DFT results

crystal; space group; system; theory; frequency at which the normalised accumulated lattice thermal conductivity for 100 nm crystallites reaches 50% [cm-1]; frequency at which the normalised accumulated lattice thermal conductivity for 100 nm crystallites reaches 90% [cm-1]
Zn2PdF6; No. 162; at T = 300 K; r²SCAN; 71; 178
LiBaBS3; No. 14; at T = 300 K; r²SCAN; 37; 101
MnGa2AlS6; C2/c; at 600 K; r²SCAN; 50; 128
As2P; No. 12; at T = 300 K; r2SCAN+rVV10; 68; 136
NdS2; No. 14; at T = 300 K; r²SCAN; 68; 148
SrZnO2; No. 166; at T = 600 K; r²SCAN; 65; 155
Sc7BCl12; No. 146; at T = 600 K; r²SCAN; 48; 115
FeSiP3O11; R-3c; at 300 K; r2SCAN+U; 68; 236
Na2MnCr2Se6; No. 12; at T = 600 K; r²SCAN; 69; 149
AmAsO4; No. 88; at T = 300 K; r²SCAN; 66; 271
Ba2LaSbO6; No. 12; at T = 300 K; r²SCAN; 100; 350
BaCaMgAs2; Cmc21; at 600 K; r2SCAN+rVV10; 51; 135